Computed values

According to r2SCAN meta-GGA, Ga3PAsSb in No. 4 has a calculated largest energy gap near the Fermi level of 0.704 eV and a calculated electronic gap between occupied and empty levels of 0.704 eV. At the HSE06 hybrid DFT level, Sr2La2CoTe2O12 in R-3 shows a ⟨dNN⟩ of 2.049 Å, a unit-cell parameter c of 27.01 Å and an avg. distance from Sr to its 6 NNs of 2.582 Å. At the GGA-PBEsol level, the (100) surface of Co2PtNi8 in C2/m (18.4 Å film) shows a ⟨dNN⟩ of 2.407 Å, a height difference between the highest and lowest nuclei in the film of 17.54 Å and a shortest interatomic distance d_min of 2.313 Å. At the HSE06 hybrid DFT level, a substitutional Pb impurity at the Ti site (site 3 of 3) in Zr2Ti5N7 in No. 166 (20% Pb) shows a N(E) within ~0.4 eV of EF of 0.196 states/eV per atom. According to GGA-PBEsol, a neutral missing Cu atom in La2PdCuGe2 in No. 187 (24-atom cell, from the pure elements) has a formation enthalpy of 1.1 eV. According to GGA-PBEsol, a substitutional S impurity at the O site (site 2 of 3) in BaSrRhO3 in No. 12 (1 in 18) has a N(E) within ~0.4 eV of EF of 0.400 states/eV per atom. According to PET-OMAD-S (machine-learned potential), the (10-10) surface of La6AlSb2 in P-62m (22.0 Å film) (remark: doubtful: the cell isn't fully relaxed) has a surface energy γ of 0.6 J/m2. At the r2SCAN+rVV10 level, GeSi13 in No. 8 shows a calculated largest energy gap near the Fermi level of 0.661 eV and a calculated electronic gap between occupied and empty levels of 0.661 eV.